First-principles data

We ran r²SCAN on Au9Ag2La3 (No. 71) and found that its electronic density of states at the Fermi level N(E_F) is 0.42 per eV per atom.
We ran r²SCAN on Sn3PtRu2Mg3 (No. 189) and found that its CIE 1976 lightness is 72, its a* is 2, its b* coordinate in CIELAB colour space is 3 and its metric chroma C*_ab is 4.
When Cu2YLaGeSi (No. 156) is calculated with r²SCAN, the Si 3p projected DOS at the Fermi level (states/eV per Si atom) is 0.12.
We ran r²SCAN on Cu2RhFe (No. 119) and found that its unscreened intraband plasma energy is 5.47 eV, its minimum unscreened plasma energy over polarizations is 5.03 eV, its lowest bulk plasmon energy is 6.72 eV, its −ε_1/ε_2 at 633 nm is 0.13, its solar absorptivity of the opaque material is 37 % and its luminous transmittance of a 10 nm thick film is 17 %.
When BaZnGaF7 (P21/c) is calculated with r²SCAN, the compression modulus is 67 GPa.
When Zn3Pt12Ti (No. 123) is calculated with r²SCAN, the CIE 1976 lightness is 85, the a* is -1, the b* coordinate in CIELAB colour space is 4 and the metric chroma C*_ab is 4.
We ran r²SCAN on MgZr3Co8 (R3m) and found that its volume is 13.7 Å³/atom.
When CsNa2VSe4 (I-42m) is calculated with r2SCAN+rVV10, the Bader volume averaged over Cs sites is 37.8 Å3, the Bader volume averaged over Na sites is 11.3 Å3, the Bader volume averaged over V sites is 10.9 Å3 and the Bader volume averaged over Se sites is 43.9 Å3.